Computed values

β′-Mo3Eu2O12 / DFT-r2SCAN / ΔE_hull 10 meV atom⁻¹ / cohesive energy 5.76 eV atom⁻¹ / calculated density 4.41 g/cm³